Simulation summary

We ran ωB97X-D3(BJ) on gaseous HOCH2CH2OH⁺ (doublet, cation of: ethylene glycol) and found that its C-O bond distance is 1.319 angstrom, its O-H bond distance is 0.970 angstrom, its C-H bond distance is 1.090 angstrom and its r(C-C) is 1.895 angstrom. We ran ωB97X-D3(BJ) on gaseous cyclopentanone⁺ (doublet, cation of: cyclopentanone) and found that its C-O bond distance is 1.188 angstrom, its minimum bond length d_min(C–C) is 1.533 angstrom, its longest C–C bond is 1.551 angstrom, its minimum C-H bond length is 1.100 angstrom and its largest carbon–hydrogen bond length is 1.107 angstrom. When gaseous C2F5CH2OH (name: 2,2,3,3,3-pentafluoro-1-propanol) is calculated with ωB97X-D3(BJ), the C-O bond distance is 1.403 angstrom, the O-H bond distance is 0.963 angstrom, the minimum C-H bond length is 1.090 angstrom, the largest carbon–hydrogen bond length is 1.097 angstrom, the minimum bond length d_min(C–C) is 1.523 angstrom and the longest C–C bond is 1.549 angstrom.